When ordered ScP0.8As0.2 (#71) is calculated with MS0, the E_f is -1.58 eV/atom.
We ran WC on ordered YAl0.5Ga0.5O3 (#14) (remark: doubtful: it includes the strain energy of another functional's geometry) and found that its E_f is -3.12 eV/atom.